antifluorite potassium polonide / r2SCAN with spin–orbit coupling / valence-band spin splitting Δ_v: 0.00 meV / α (VB spin splitting): 0.00 eV Å / SOC-induced conduction-band spin splitting: 0.00 meV / SOC-induced spin-splitting parameter α (conduction band): 0.00 eV Å
Ba2MgSb2 (barium magnesium antimonide) (Ibam, orthorhombic) / r2SCAN+rVV10 / electric field gradient V_zz at Ba: -3.45 ×10²¹ V/m² / EFG asymmetry parameter η at the Ba site: 0.27 / Ba quadrupolar coupling magnitude: 19.7 MHz / frequency of the uppermost Ba NQR line: 9.96 MHz / electric field gradient V_zz at Mg: 0.138 ×10²¹ V/m² / EFG asymmetry parameter η at the Mg site: 0.87
Sr2BiNiO6 (P21/c) / r2SCAN+U / density of states at the Fermi level with spin-orbit coupling: 0.02 per eV per atom
Ba6RhO2 (barium rhodium oxide) (C2/m, monoclinic) / r2SCAN+rVV10 / elastic stiffness C46: 1.7 GPa
FrCOF3 (P21/c) / r²SCAN / electric field gradient V_zz at Fr: -10.1 ×10²¹ V/m² / EFG asymmetry parameter η at the Fr site: 0.28 / electric field gradient V_zz at C: -2.90 ×10²¹ V/m² / EFG asymmetry parameter η at the C site: 0.05 / electric field gradient V_zz at O: 11.7 ×10²¹ V/m² / EFG asymmetry parameter η at the O site: 0.06
ZnMoO4 (C2/c) / r2SCAN+rVV10 / electric field gradient V_zz at Zn: 6.09 ×10²¹ V/m² / EFG asymmetry parameter η at the Zn site: 0.29 / Zn quadrupolar coupling magnitude: 18.0 MHz / frequency of the uppermost Zn NQR line: 5.30 MHz / electric field gradient V_zz at Mo: 12.4 ×10²¹ V/m² / EFG asymmetry parameter η at the Mo site: 0.69
strontium copper tungstate (I4/m, tetragonal) / r²SCAN / energy above the convex hull: 24 meV per atom / cohesive energy of the solid: 5.76 eV per atom / density: 6.94 g/cm³ / formation enthalpy with spin-orbit coupling: -2.501 eV per atom
AtFr5O6 (C2/m, monoclinic) / r2SCAN with spin–orbit coupling / valence-band spin splitting Δ_v: 0.00 meV / α (VB spin splitting): 0.00 eV Å / SOC-induced conduction-band spin splitting: 0.00 meV / SOC-induced spin-splitting parameter α (conduction band): 0.00 eV Å
Pt2InGe2 (platinum indium germanide) (C2/m, monoclinic) / r²SCAN / density of states at the Fermi level with spin-orbit coupling: 0.23 per eV per atom
Ag3FO (P2_1/c, monoclinic) / r2SCAN shifted to the HSE06 gap / real part of the refractive index for E ∥ b at 589 nm: 2.79 / refractive index n at 40° from [100] (λ = 589 nm): 3.12 / RI at 589 nm (18° from the c axis): 3.75
intermetallic FeRh2Ir5 (I4/mmm, tetragonal) / r²SCAN / volume: 13.9 A^3/atom
intermetallic Rh2ZnSn (P4/mmm, tetragonal) / r²SCAN / distance between the nearest rhodium and tin atoms: 2.70 Å / distance between the nearest rhodium and zinc atoms: 2.70 Å
La5Ir2AuIn2 (P4/mbm) / r²SCAN / Bader volume averaged over La sites: 24.0 Å3 / Bader volume averaged over Ir sites: 28.7 Å3 / Bader volume averaged over Au sites: 33.7 Å3 / Bader volume averaged over In sites: 36.8 Å3
Ag2Cl3HgI (Cm, monoclinic) / HSE06 / calculated VBM–CBM gap: 2.15 eV
CLa6O5 (C2/m, monoclinic) / r²SCAN / mean atoms-in-molecules (AIM) charge on La: 1.58 e / mean atoms-in-molecules (AIM) charge on C: -2.09 e / mean atoms-in-molecules (AIM) charge on O: -1.48 e
AsSbSeSn (R3m, rhombohedral) / r2SCAN+rVV10 / volume: 35.4 A^3/atom
C9H17B9FeO2 (P-1, triclinic), 57Fe Mössbauer spectroscopy / r2SCAN+rVV10 / δ(Fe) relative to α-Fe: -0.03 mm/s / Fe quadrupole splitting: 1.63 mm/s / electric field gradient V_zz at Fe: 9.59 ×10²¹ V/m² / EFG asymmetry parameter η at the Fe site: 0.34
NiIrGe2 (nickel iridium germanide) (P2_1/m, monoclinic) / r²SCAN / ΔE_f: -0.32 eV per atom
ScTiSb (P4/nmm) / r²SCAN / elastic stiffness C11: 130 GPa / elastic stiffness C12: 83.5 GPa / elastic stiffness C13: 62.3 GPa / elastic stiffness C33: 180 GPa / elastic stiffness C44: 47.6 GPa / elastic stiffness C66: 90.1 GPa
intermetallic TbFe4Al8 (I4/mmm, tetragonal) / r²SCAN / volume: 14.6 A^3/atom
Na2Co(H2P2O7)2·4H2O (P2_1/m, monoclinic) / r2SCAN+U+rVV10 / energy above the convex hull: 16 meV per atom / density: 2.36 g/cm³
Co2LaNSb (Cmcm, orthorhombic) / r2SCAN with spin–orbit coupling / Co orbital moment for magnetization along the b axis: 0.059 μB / N orbital moment for magnetization along the b axis: -0.004 μB / m_orb(Co) for M ∥ c: 0.067 μB / m_orb(N) for M ∥ c: 0.002 μB
cesium uranyl chloride (C2/m, monoclinic) / HSE06 / calculated VBM–CBM gap: 4.17 eV
La2Ir3Sb4 (lanthanum iridium antimonide) (Pnma, orthorhombic) / r²SCAN / density of states at the Fermi level with spin-orbit coupling: 0.58 per eV per atom
K3Zr(SO4)F5·H2O (P2_1/c, monoclinic) / r²SCAN / ΔE_f: -2.61 eV per atom
Y2Au3In (Fmmm) / r²SCAN / density of states at the Fermi level with spin-orbit coupling: 0.47 per eV per atom
intermetallic BaCa2YAu4 (R-3m, rhombohedral) / r²SCAN / shear modulus μ: 19.1 GPa / Young modulus: 49.6 GPa / Poisson's ratio: 0.30 / density: 8.70 g/cm³ / K: 34.7 GPa / universal anisotropic index: 1.5
HgIInTe (P3m1, trigonal) / r²SCAN / r²SCAN energy gap without spin-orbit interaction: 1.17 eV
K3NaAg2Sb2 (Pm) / r2SCAN+rVV10 / energy above the convex hull: 15 meV per atom / cohesive energy of the solid: 2.43 eV per atom / density: 3.95 g/cm³ / formation enthalpy with spin-orbit coupling: -0.451 eV per atom
Rb3Sr2PaSe6 (rubidium strontium protactinium selenide) (C2/m, monoclinic) / r2SCAN+rVV10 shifted to the HSE06 gap / refractive index at 589 nm normal to the ab plane: 2.20 / real part of the refractive index for E ∥ b at 589 nm: 2.27 / real part of the refractive index for E ∥ a at 589 nm: 2.28
intermetallic V4RuRh3 (Pmc2_1, orthorhombic) / r²SCAN / calculated VBM–CBM gap: 0.00 eV
RaGa2Br8 (radium gallium bromide) (C2/m, monoclinic) / HSE06 / calculated VBM–CBM gap: 4.25 eV